DFT results

HfPtGa (P63/mmc, no. 194) by r2SCAN -> density of states within about 0.2 eV of the Fermi energy 0.539 states/eV per atom
Hf2Mo (I4/mmm, no. 139), in the Nb2Mo lattice by r2SCAN -> density of states within about 0.2 eV of the Fermi energy 1.250 states/eV per atom, mean magnitude of the group velocity on the Fermi surface 3.778 10⁵ m/s, free-carrier plasma energy averaged over all directions 5.927 eV, ħω_p,ab 6.456 eV, ħω_p,c 4.694 eV, ⟨ρλ⟩ (orientational average) 6.409 10⁻¹⁶ Ω m²
EuGe2-type barium disilicide, under uniaxial strain of +2.4% in the [0001] direction, other dimensions fixed by PBEsol -> density of states within about 0.2 eV of the Fermi energy 0.357 states/eV per atom, mean magnitude of the group velocity on the Fermi surface 5.954 10⁵ m/s, σ (uniaxial, tension positive) 1.620 GPa
Pb3Si2 (R-3m, no. 166) by PBEsol -> density of states within about 0.2 eV of the Fermi energy 0.165 states/eV per atom, modulus of rigidity (Hill average) 19.57 GPa, isotropic Young's modulus in the Voigt–Reuss–Hill (VRH) scheme 50.73 GPa, c11 71.03 GPa, c12 27.11 GPa, c13 24.63 GPa
trititanium aluminide (I4/mmm, no. 139), in the Ti3In lattice by LDA -> density of states within about 0.2 eV of the Fermi energy 1.096 states/eV per atom, mean magnitude of the group velocity on the Fermi surface 2.097 10⁵ m/s
gray antimony (Sb), under biaxial strain of +1% in the (11-20) plane, other dimensions fixed by r2SCAN (remark: doubtful: the k-mesh, or the interpolation on it, may be too coarse) -> density of states within about 0.2 eV of the Fermi energy 0.052 states/eV per atom
Pd5Al3 (Cmmm) by LDA (VWN) -> density of states within about 0.2 eV of the Fermi energy 0.381 states/eV per atom
Cu2ZnPbSe4 (I-4, no. 82), pressure: 4 GPa by optB88-vdW -> density of states within about 0.2 eV of the Fermi energy 0.245 states/eV per atom